Simulation summary

Within HSE06 hybrid DFT, a (10-11) film of MgPd6Ga8 (about 12 Å thick (on the ordered crystal's own axes), with Sn for the outermost Ga) is found to have a D(E) averaged from about 0.2 eV below to about 0.2 eV above EF of 0.288 states/eV per atom.

Within GGA-PBEsol, the (010) surface of LaAs2 (space group P21/c) (10.2 Å film) is found to have a surface energy of 0.81 J/m^2.

Within rVV10, a two-dimensional (2D) nanosheet of hexagonal Ni3GeTe2 (space group No. 194) (2 ML) is found to have a vacuum work function of 4.44 eV.

The (110) surface of BaAgAsTe3 (space group P21/m) (7.8 Å film) was studied in GGA-PBEsol, where its surface energy equals 0.35 J/m^2.

Within vdW-DF, a neutral vacancy on the In sublattice (VIn) (site 2 of 5) in rhombohedral In5Al3P7As (space group No. 160) (64-atom supercell) (remark: doubtful) is found to have a total spin magnetic moment of the cell of 1.089 μ_B.

Zr2NiAu3Al2 (space group P3m1) was studied in EAM (force field), where its polycrystalline shear modulus in the Voigt-Reuss-Hill approximation equals 8.81 GPa, its Hill-averaged Young's modulus equals 25.70 GPa, its C11 equals 103.8 GPa, its C12 equals 102.0 GPa, its C13 equals 83.65 GPa and its C33 equals 176.9 GPa.

Neutral Ga on the Sn site (GaSn) in tetragonal Mg5GaSn (space group No. 123) (28-atom supercell) was studied in DFT-LDA, where its D(E) averaged from about 0.4 eV below to about 0.4 eV above EF equals 0.321 states/eV per atom.

Within MS-B86bl, a Co-for-Ni substitution (CoNi) in tetragonal U2Ni2Sn (space group No. 127) (Co doping level: 12.5%) is found to have a D(E) averaged from about 0.4 eV below to about 0.4 eV above EF of 1.778 states/eV per atom, a spin polarisation near the Fermi level of 30.39 %, a total spin magnetic moment of the cell of 5.856 μ_B and a largest atomic spin magnetic moment of 0.729 μ_B.

Ru substituting for Ge in stannite Cu2CdGeSe4 (space group I-42m) (1 in 4) was studied in GGA-PBEsol (remark: doubtful), where its total spin magnetic moment of the cell equals 0.210 μ_B and its largest atomic spin magnetic moment equals 0.073 μ_B.

Within r2SCAN+rVV10, a neutral vacancy on the C sublattice (VC) (site 2 of 3) in orthorhombic SiC (space group No. 44) (30-atom supercell) is found to have a D(E) averaged from about 0.4 eV below to about 0.4 eV above EF of 0.120 states/eV per atom.

Within PET-OMat-S (machine-learned potential), MgBiS2Br (space group C2/m) is found to have a K0 of 33 GPa.

A Bi-for-Si substitution (BiSi) in monoclinic KYSiS4 (space group No. 4) (substituted fraction x = 1/4) was studied in r2SCAN meta-GGA, where its computed largest spacing between adjacent energy levels near the Fermi level equals 1.797 eV and its computed highest occupied to lowest unoccupied eigenvalue gap equals 0.559 eV.

trigonal BaCaAu2As2 (space group No. 164) was studied in vdW-DF3-opt1, where its computed highest occupied to lowest unoccupied eigenvalue gap equals 0.000 eV.

The (010) surface of Y6ZnSe5 (space group C2/m) (6.1 Å film) was studied in HSE06 hybrid DFT, where its vacuum work function equals 2.75 eV.

Within r2SCAN meta-GGA, a Ge-for-Al substitution (GeAl) in tetragonal SrTiPt2Al (space group No. 119) (substituted fraction x = 1/5) is found to have a D(E) averaged from about 0.4 eV below to about 0.4 eV above EF of 0.816 states/eV per atom.

The (001) surface of K2HgSnSe4 (space group I-42m) (10.4 Å film) was studied in DFT-LDA, where its CBM depth below vacuum equals 5.47 eV.

A Hg-for-Ga substitution (HgGa) in hexagonal LaRh3Ga2 (space group No. 191) (Hg doping level: 16.7%) was studied in GGA-PBEsol, where its D(E) averaged from about 0.4 eV below to about 0.4 eV above EF equals 0.536 states/eV per atom.

Within MS-B86bl, a neutral vacancy on the P sublattice (VP) (site 4 of 6) in trigonal In4GaAlP6 (space group No. 156) (relative to the pure elements, supercell of 48 atoms) (remark: doubtful: it includes the strain energy of another functional's geometry) is found to have a defect formation enthalpy ΔHf of 3.19 eV.

A neutral vacancy on the Sn sublattice (VSn) (8-fold site) in monoclinic AgAu3Cu2Sn2 (space group No. 6) (32-atom supercell) was studied in HISS, where its D(E) averaged from about 0.4 eV below to about 0.4 eV above EF equals 0.269 states/eV per atom.

A Cl-for-Ga substitution (ClGa) in hexagonal GaTe (substituted fraction x = 1/16) was studied in SG4 (remark: doubtful: it includes the strain energy of another functional's geometry), where its substitution energy E_sub equals 0.86 eV.

Within HSEsol, a LuAlO3 perovskite(001) slab (10.2 Å thick film) is found to have an ionization potential (IP) of 7.25 eV.

Within HSE06 hybrid DFT, a tetragonal La2Fe2O3S2(100) slab (space group No. 139) (3.9 Å thick film) is found to have a largest atomic spin magnetic moment of 3.489 μ_B.

Within rVV10, Sb substituting for Ge (site 2 of 2) in Ge2Bi2Te5 (space group R3m) (1 in 8) is found to have a computed highest occupied to lowest unoccupied eigenvalue gap of 0.000 eV.

Within HSE12s, hexagonal ZrRhGa (space group No. 189) is found to have a D(E) averaged from about 0.2 eV below to about 0.2 eV above EF of 0.495 states/eV per atom.